Calculated properties

According to vdW-DF3-opt2, RbPb2I4Br (P21/c) has a formation energy of -0.92 eV atom⁻¹.
According to HSE, MgCdS2 (P-4m2) has a formation energy of -1.17 eV atom⁻¹.
According to r²SCAN, Ti10Si3B17 (P-3m1, trigonal) has a formation energy of -0.96 eV atom⁻¹.
At the r²SCAN level, K2BaMo2O8 (R-3m) shows a formation energy of -2.51 eV atom⁻¹.